Computed values

With r2SCAN meta-GGA, we obtain for SnSc₂Se in R3̄m a magnetic moment of 0.00 μB per atom.
Calculations on potassium ozonide in I4/mcm with r2SCAN+U yield a magnetic moment of 0.00 μB per atom.
With HSEsol, we obtain for K2HgSnTe4 in I-42m a magnetic moment of 0.00 μB per atom.
Calculations on europium(II) molybdate in I4₁/a with r2SCANh yield a magnetic moment of 1.17 μB per atom.
With r2SCAN meta-GGA, we obtain for Sm2Si2O7 in P21/c (remark: 4f moments left out) a magnetic moment of 0.00 μB per atom.
With r2SCAN meta-GGA, we obtain for MoHfN₂ in P6₃/mmc a magnetic moment of 0.00 μB per atom.
Calculations on Mg₂TeO₅ in C2/c with HSE06 hybrid DFT yield a magnetic moment of 0.00 μB per atom.
With r2SCAN+U, we obtain for Ca2Cu3O5 in Cmmm a magnetic moment of 0.00 μB per atom.